At the CCSD(T)//ωB97X-D3(BJ) level, the gas-phase dissociative electron attachment e⁻ + tBuCl → tBu + Cl⁻ (parent molecule: tert-butyl chloride) (remark: not checked against measurements) shows an E_th (thermochemical, 0 K) of 0.09 eV.
According to r2SCAN-D4//ωB97X-D3(BJ), the gas-phase dissociative ionization e⁻ + GaCl3(PMe3) → GaCl2(PMe3)⁺ + Cl + 2 e⁻ (remark: not checked against measurements) has an E_th (thermochemical, 0 K) of 10.46 eV.
At the r2SCAN-D4//ωB97X-D3(BJ) level, the gas-phase ion-pair formation e⁻ + AlH2(NEtMe) → AlH(NEtMe)⁺ + H⁻ + e⁻ (remark: not checked against measurements) shows an E_th (thermochemical, 0 K) of 9.10 eV.
At the CCSD(T)//ωB97X-D3(BJ) level, the gas-phase dissociative electron attachment e⁻ + PdCl → Pd⁻ + Cl (remark: not checked against measurements) shows an E_th (thermochemical, 0 K) of 2.31 eV.
According to B2GP-PLYP-D3(BJ)//ωB97X-D3(BJ), the gas-phase dissociative electron attachment e⁻ + SnMe2Br2 → SnMe2Br + Br⁻ (remark: not checked against measurements) has an E_th (thermochemical, 0 K) of 0.24 eV.
At the PBE0-D3(BJ)//ωB97X-D3(BJ) level, the gas-phase dissociative ionization e⁻ + InFBr2 → InBr2 + F⁺ + 2 e⁻ (remark: not checked against measurements) shows an E_th (thermochemical, 0 K) of 21.71 eV.
According to PBE0-D3(BJ)//ωB97X-D3(BJ), the gas-phase dissociative ionization e⁻ + GeFI2 → GeFI⁺ + I + 2 e⁻ (remark: not checked against measurements) has an E_th (thermochemical, 0 K) of 10.39 eV.
At the B2GP-PLYP-D3(BJ)//ωB97X-D3(BJ) level, the gas-phase dissociative ionization e⁻ + Si(CH2SiMe3)F3 → Si(CH2SiMe3)F2⁺ (rearranged) + F + 2 e⁻ (remark: not checked against measurements) shows an E_th (thermochemical, 0 K) of 12.52 eV.
According to r2SCAN-D4//ωB97X-D3(BJ), the gas-phase dissociative ionization e⁻ + CClBr2 → CClBr⁺ + Br + 2 e⁻ (remark: not checked against measurements) has an E_th (thermochemical, 0 K) of 11.19 eV.
At the B2GP-PLYP-D3(BJ)//ωB97X-D3(BJ) level, the gas-phase ion-pair formation e⁻ + GeMe(OH)3 → GeMe(OH)2⁺ + OH⁻ + e⁻ (remark: not checked against measurements) shows an E_th (thermochemical, 0 K) of 9.72 eV.
At the ωB97M-V//ωB97X-D3(BJ) level, gas-phase dissociative attachment (e + ScCl3(CO) → CO + ScCl3⁻) (remark: not checked against measurements) shows an E_th (thermochemical, 0 K) of -1.29 eV.
At the PBE0-D3(BJ)//ωB97X-D3(BJ) level, the gas-phase dissociative electron attachment e⁻ + WO2(NEtMe)2 → WO2(NEtMe)⁻ + NEtMe (remark: not checked against measurements) shows an E_th (thermochemical, 0 K) of 2.15 eV.
According to PBE0-D3(BJ)//ωB97X-D3(BJ), the gas-phase dissociative ionization e⁻ + Mg(OAc)2 → Mg(OAc)⁺ + OAc + 2 e⁻ (remark: not checked against measurements) has an E_th (thermochemical, 0 K) of 12.11 eV.
At the r2SCAN-D4//ωB97X-D3(BJ) level, the gas-phase dissociative electron attachment e⁻ + InMe3(py) → InMe3⁻ + pyridine (py: pyridine) (remark: not checked against measurements) shows an E_th (thermochemical, 0 K) of 0.41 eV.
According to ωB97M-V//ωB97X-D3(BJ), the gas-phase dissociative electron attachment e⁻ + InMe2Br → InMeBr⁻ + CH3 (remark: not checked against measurements) has an E_th (thermochemical, 0 K) of 0.51 eV.
At the PBE0-D3(BJ)//ωB97X-D3(BJ) level, InCl3⁻ production from (InCl3)2(g) by electron attachment with loss of neutral InCl3 (remark: not checked against measurements) shows an E_th (thermochemical, 0 K) of -1.17 eV.
At the PBE0-D3(BJ)//ωB97X-D3(BJ) level, the gas-phase dissociative electron attachment e⁻ + ClO2F → ClOF + O⁻ (remark: not checked against measurements) shows an E_th (thermochemical, 0 K) of 1.76 eV.
According to ωB97M-V//ωB97X-D3(BJ), the reaction In(O2CH)(g) + e⁻ → In(g) + O2CH⁺(g, rearranged) + 2e⁻ (remark: not checked against measurements) has an E_th (thermochemical, 0 K) of 11.95 eV.
According to B2GP-PLYP-D3(BJ)//ωB97X-D3(BJ), the gas-phase dissociative ionization e⁻ + BH2(NMe2) → BH(NMe2) + H⁺ + 2 e⁻ (remark: not checked against measurements) has an E_th (thermochemical, 0 K) of 18.03 eV.
According to ωB97M-V//ωB97X-D3(BJ), the gas-phase dissociative electron attachment e⁻ + SiHCl2Br → SiHClBr + Cl⁻ (remark: not checked against measurements) has an E_th (thermochemical, 0 K) of 1.15 eV.
According to r2SCAN-D4//ωB97X-D3(BJ), the electron-induced ion-pair dissociation of gaseous Mo(CO)5(N2) into N2⁺ and Mo(CO)5⁻ (remark: not checked against measurements) has an E_th (thermochemical, 0 K) of 14.34 eV.
According to B2GP-PLYP-D3(BJ)//ωB97X-D3(BJ), the gas-phase ion-pair formation e⁻ + GaEt2Cl → GaEt2⁺ + Cl⁻ + e⁻ (remark: not checked against measurements) has an E_th (thermochemical, 0 K) of 6.92 eV.
At the CCSD(T)//ωB97X-D3(BJ) level, the gas-phase ion-pair formation e⁻ + CH2FCH=CH2 → CH2FCHCH⁺ (rearranged) + H⁻ + e⁻ (parent molecule: 3-fluoropropene) (remark: not checked against measurements) shows an E_th (thermochemical, 0 K) of 12.08 eV.
At the ωB97M-V//ωB97X-D3(BJ) level, the reaction P(CF3)3(g) + e⁻ → P(CF3)2(g) + CF3⁺(g) + 2e⁻ (remark: not checked against measurements) shows an E_th (thermochemical, 0 K) of 11.96 eV.